First-principles data

formula & space group & functional & electronic density of states N(E_F) with SO coupling [per eV per atom] \\
\hline
Cs₃CuHg₂Cl₉ & P3̄m1 & r2SCAN+rVV10 & 0.12 \\